Simulation summary

r²SCAN gives GaInAg2Te2Se2 (C2) a mass per unit volume of 5.76 g/cc, an energy relative to competing phases of 24 meV per atom and an atomisation energy per atom of 3.01 eV per atom.
r2SCAN+U+rVV10 predicts that Mn2GeI6 (P-31m) has a calculated direct band gap of 3.10 eV.